Computed values

amorphous Al2O3 with 7.2 OH per nm², surface O atom (bonded to 3 Al; 3.3 Å below the adsorbate-free surface's top heavy atom) beside intact adsorbed AlMe2(OiPr), coverage 0.90 per nm² by r2SCAN+rVV10 (remark: one small patch, and a learned potential made the glass; the surface is metastable, as it has a lower form; a bond of the surface opens) -> shortest bond length O-Al 1.76 Å, longest bond length O-Al 2.14 Å